Simulation summary

Crystal, Space group, Case, Method, Result
zinc-blende InAs, F-43m, +6.75% shear strain between [001] and [110], GGA-PBEsol, average nearest-neighbor distance ⟨d_NN⟩ 2.613 Å; minimum distance from In to its nearest neighbors 2.613 Å; d_max from In to its first coordination shell 2.668 Å
MgSnO2, "P3m1, #156", lattice fixed to that of MgZnO2, GGA-PBEsol, average nearest-neighbor distance ⟨d_NN⟩ 1.966 Å; mean Sn-site bond distance (CN = 4) 2.154 Å
GaAl3P2As2, Pm, "+2% biaxial strain in the (001) plane, other dimensions held", GGA-PBE, average nearest-neighbor distance ⟨d_NN⟩ 2.432 Å; minimum distance from P to its nearest neighbors 2.403 Å; d_max from P to its first coordination shell 2.455 Å
LiBi8InTe14, "P2/m, #10", "-4.5% [010] uniaxial strain, lateral dimensions fixed", PBE+D3(BJ), average nearest-neighbor distance ⟨d_NN⟩ 3.011 Å; minimum distance from Bi to its nearest neighbors 3.006 Å; d_max from Bi to its first coordination shell 3.265 Å
TeMoO6, -, "2D sheet, lattice fixed to that of WMoO6", GGA-PBEsol, average nearest-neighbor distance ⟨d_NN⟩ 1.821 Å; distance between the outermost atomic planes 6.423 Å; mean Te-site bond distance (CN = 5) 1.933 Å
Hf2NbTi2C5, "Imm2, #44", "+2% biaxial strain parallel to (001), zero out-of-plane strain", r²SCAN, average nearest-neighbor distance ⟨d_NN⟩ 2.244 Å; minimum distance from C to its nearest neighbors 2.202 Å; d_max from C to its first coordination shell 2.327 Å
CuTaS3, "Pnma, #62", "+2% biaxial strain parallel to (001), zero out-of-plane strain", GGA-PBEsol, average nearest-neighbor distance ⟨d_NN⟩ 2.283 Å; minimum distance from Ta to its nearest neighbors 2.295 Å; d_max from Ta to its first coordination shell 2.786 Å
RbMg4ScAs4, P2/m, "+3% biaxial strain in the (001) plane, other dimensions held", GGA-PBEsol, average nearest-neighbor distance ⟨d_NN⟩ 2.725 Å; minimum distance from Rb to its nearest neighbors 3.193 Å; d_max from Rb to its first coordination shell 3.775 Å
BaCaSn2O6, P4/mmm, on the lattice of BaPbSn2O6, r²SCAN, average nearest-neighbor distance ⟨d_NN⟩ 2.210 Å; mean Ca-site bond distance (CN = 12) 2.864 Å
Ti5SiN8, "F-43m, #216", "+2% biaxial strain parallel to (001), zero out-of-plane strain", r²SCAN, average nearest-neighbor distance ⟨d_NN⟩ 1.931 Å; minimum distance from Ti to its nearest neighbors 1.951 Å; d_max from Ti to its first coordination shell 2.137 Å
In3GaS4, -, 2D sheet, GGA-PBEsol, average nearest-neighbor distance ⟨d_NN⟩ 2.440 Å; distance between the outermost atomic planes 5.147 Å; a-axis lattice constant 3.760 Å; lattice constant b 6.532 Å; mean S-site bond distance (CN = 3) 2.471 Å
MnP2GeS6, -, 2D sheet, GGA-PBEsol, average nearest-neighbor distance ⟨d_NN⟩ 2.162 Å; distance between the outermost atomic planes 3.258 Å; a-axis lattice constant 6.114 Å; avg. 1NN shell distance (S site) 2.043 Å
Ga4Se3S, -, "2D sheet, biaxially strained in plane by +0.5%", GGA-PBEsol, average nearest-neighbor distance ⟨d_NN⟩ 2.412 Å; distance between the outermost atomic planes 4.847 Å; minimum distance from S to its nearest neighbors 2.367 Å; d_max from S to its first coordination shell 2.367 Å
WReSe4, -, "sheet, +2.4% biaxial strain in its plane", r²SCAN, average nearest-neighbor distance ⟨d_NN⟩ 2.529 Å; distance between the outermost atomic planes 3.640 Å; minimum distance from Re to its nearest neighbors 2.507 Å; d_max from Re to its first coordination shell 2.848 Å
Sn2S3Se, -, "2D sheet, lattice fixed to that of W2S3Se", GGA-PBEsol, average nearest-neighbor distance ⟨d_NN⟩ 2.492 Å; distance between the outermost atomic planes 6.152 Å; mean Sn-site bond distance (CN = 6) 2.600 Å
Cu2InGaO4, "P-3m1, #164", [11-20]–[1-100] shear strain: +3%, GGA-PBEsol, average nearest-neighbor distance ⟨d_NN⟩ 1.895 Å; minimum distance from O to its nearest neighbors 1.832 Å; d_max from O to its first coordination shell 2.076 Å